Simulation summary

We ran PBE on Al4HfZrO10 (Amm2) (remark: doubtful: it includes the strain energy of another functional's geometry) and found that its ΔH_mix relative to Al2ZrO5 (Cmcm) and Al2HfO5 (Cmcm) is 0.057 meV atom⁻¹.